Calculated properties

According to DD-PBE0 on HSE06 geometries, the Os_Ga defect in monoclinic Ga2O3 (charge +1, spin 1, on the Ga site with 6 O at a mean 2.00 Å, about Cs symmetry, nucleus: O with 2 Ga at 1.88 Å and 1 Os at 1.96 Å, 1.96 Å from the atom with the most spin) has an isotropic hyperfine parameter a for ¹⁷O of -3.45 MHz, a uniaxial hyperfine constant b of the oxygen-17 nucleus (A∥ = a + 2b) of -6.19 MHz, a quadrupolar coupling constant χ of oxygen-17 of 6.20 MHz and an integrated spin magnetization in the atom's Voronoi volume of 0.133 electrons.
According to PBEsol on HSE06 geometries, the Pt_Zr defect in monoclinic ZrO2 [P2_1/c, No. 14] (charge +1, spin 1/2, about C1 symmetry, nucleus: O with 1 Pt at 2.00 Å and 3 Zr at 2.18 to 2.34 Å, 3.93 Å from the atom with the most spin) has an isotropic hyperfine parameter a for ¹⁷O of 0.56 MHz, a uniaxial hyperfine constant b of the oxygen-17 nucleus (A∥ = a + 2b) of -6.92 MHz, a quadrupolar coupling constant χ of oxygen-17 of -5.43 MHz and an integrated spin magnetization in the atom's Voronoi volume of 0.038 electrons.
At the r2SCAN on HSE06 geometries level, the (Ca_Hf + Zr_Hf) complex in monoclinic HfO2 (charge -1, spin 1/2, about C1 symmetry, nucleus: O with 1 O at 2.13 Å and 4 Hf at 2.21 to 2.34 Å, 2.13 Å from the atom with the most spin) (remark: this charge is never the stable one; in a test radical the isotropic part was over 25% off the all-electron value) shows an isotropic hyperfine parameter a for ¹⁷O of -84.4 MHz and a uniaxial hyperfine constant b of the oxygen-17 nucleus (A∥ = a + 2b) of -57.0 MHz.
According to DD-PBE0 on HSE06 geometries, the Ag_Hf defect in ordered Hf0.5Zr0.5O2 [Pc, No. 7] (polar orthorhombic phase, Hf and Zr in alternate (001) planes, charge -2, spin 1/2, about C1 symmetry, nucleus: O with 2 Zr at 2.11 to 2.29 Å and 2 Hf at 2.15 to 2.24 Å, 4.5 Å from the atom with the most spin) has an isotropic hyperfine parameter a for ¹⁷O of -3.71 MHz, a uniaxial hyperfine constant b of the oxygen-17 nucleus (A∥ = a + 2b) of -1.92 MHz, a quadrupolar coupling constant χ of oxygen-17 of -1.52 MHz and an integrated spin magnetization in the atom's Voronoi volume of 0.011 electrons.
According to HSE06, the (Ca_Al + Zr_Al) complex in α-Al2O3 (charge -1, spin 1/2, about C3 symmetry, nucleus: O with 4 Al at 1.86 to 1.98 Å, 3.42 Å from the atom with the most spin, mean of 3 alike) has an isotropic hyperfine parameter a for ¹⁷O of -4.40 MHz, a uniaxial hyperfine constant b of the oxygen-17 nucleus (A∥ = a + 2b) of -0.70 MHz, a quadrupolar coupling constant χ of oxygen-17 of 2.25 MHz, an electric field gradient asymmetry parameter of 0.41, an integrated spin magnetization in the atom's Voronoi volume of 0.011 electrons and a p-projected spin magnetization within the atom's PAW sphere of 0.002 electrons.
At the HSE06 level, F on O's site next to Ge on La's site in hexagonal La2O3 [P-3m1] (charge -1, spin 1/2, on the O site with 4 La at a mean 2.39 Å, about C1 symmetry, nucleus: O with 3 La at 2.25 to 2.34 Å, 2.65 Å from the atom with the most spin) (remark: this charge is never the stable one) shows an isotropic hyperfine parameter a for ¹⁷O of -9.65 MHz, a uniaxial hyperfine constant b of the oxygen-17 nucleus (A∥ = a + 2b) of -6.11 MHz, a quadrupolar coupling constant χ of oxygen-17 of -1.29 MHz, an electric field gradient asymmetry parameter of 0.83, an integrated spin magnetization in the atom's Voronoi volume of 0.052 electrons and an atomic s spin population ρs (PAW sphere) of 0.001 electrons.
At the PBEsol on HSE06 geometries level, Ti on Hf's site next to a vacancy of Si in HfSiO4 [I41/amd] (charge -3, spin 1/2, about Cs symmetry, nucleus: O with 2 Hf at 1.92 to 1.97 Å, 2.6 Å from the atom with the most spin) shows an isotropic hyperfine parameter a for ¹⁷O of -13.2 MHz, a uniaxial hyperfine constant b of the oxygen-17 nucleus (A∥ = a + 2b) of -7.99 MHz, a quadrupolar coupling constant χ of oxygen-17 of 1.62 MHz and an integrated spin magnetization in the atom's Voronoi volume of 0.050 electrons.
According to HSE06, the Hg_Si defect in alpha-quartz SiO2 [P3_221, No. 154] (charge +1, spin 3/2, about C1 symmetry, nucleus: O with 1 Si at 1.62 Å and 1 Hg at 1.93 Å, 2.97 Å from the atom with the most spin) (remark: a lower, rearranged state exists; the ground state is unsure) has an isotropic hyperfine parameter a for ¹⁷O of -5.52 MHz, a uniaxial hyperfine constant b of the oxygen-17 nucleus (A∥ = a + 2b) of -6.32 MHz, a quadrupolar coupling constant χ of oxygen-17 of -6.60 MHz, an electric field gradient asymmetry parameter of 0.20, an integrated spin magnetization in the atom's Voronoi volume of 0.120 electrons and an atomic s spin population ρs (PAW sphere) of 0.003 electrons.
According to DD-PBE0 on HSE06 geometries, Y on Ge's site in α-quartz GeO2 [P3121] (charge +2, spin 3/2, about C1 symmetry, nucleus: O with 2 Ge at 1.75 Å, 5.13 Å from the atom with the most spin) (remark: a lower, rearranged state exists; a state with opposed spins is lower; the ground state is unsure) has an isotropic hyperfine parameter a for ¹⁷O of -1.69 MHz, a uniaxial hyperfine constant b of the oxygen-17 nucleus (A∥ = a + 2b) of -2.02 MHz, a quadrupolar coupling constant χ of oxygen-17 of -7.34 MHz and an integrated spin magnetization in the atom's Voronoi volume of 0.030 electrons.
At the r2SCAN on HSE06 geometries level, the Ag_Mg defect in B1 MgO (charge +1, spin 1, about Oh symmetry, nucleus: O with 5 Mg at 2.11 to 2.13 Å and 1 Ag at 2.15 Å, 2.15 Å from the atom with the most spin, mean of 6 alike) (remark: in a test radical the isotropic part was over 25% off the all-electron value) shows an isotropic hyperfine parameter a for ¹⁷O of -30.0 MHz and a uniaxial hyperfine constant b of the oxygen-17 nucleus (A∥ = a + 2b) of -16.3 MHz.
According to PBEsol on HSE06 geometries, Ge on Y's site next to Ge on Y's site in cubic Y2O3 [Ia-3] (charge -1, spin 1/2, on the Y site with 6 O at a mean 2.28 Å and the Y site with 6 O at a mean 2.28 Å, about C1 symmetry, nucleus: O with 1 Ge at 1.84 Å and 3 Y at 2.35 to 2.44 Å, 1.84 Å from the atom with the most spin) (remark: this charge is never the stable one) has an isotropic hyperfine parameter a for ¹⁷O of -54.8 MHz, a uniaxial hyperfine constant b of the oxygen-17 nucleus (A∥ = a + 2b) of -13.1 MHz, a quadrupolar coupling constant χ of oxygen-17 of -4.18 MHz and an integrated spin magnetization in the atom's Voronoi volume of 0.086 electrons.
According to r2SCAN on HSE06 geometries, the (Ag_Zn + Si_Zn) complex in zincite (ZnO) (charge +2, spin 1/2, about C1 symmetry, nucleus: O with 3 Zn at 1.95 to 1.98 Å and 1 Ag at 2.06 Å, 2.06 Å from the atom with the most spin) (remark: in a test radical the isotropic part was over 25% off the all-electron value) has an isotropic hyperfine parameter a for ¹⁷O of -25.5 MHz and a uniaxial hyperfine constant b of the oxygen-17 nucleus (A∥ = a + 2b) of -24.2 MHz.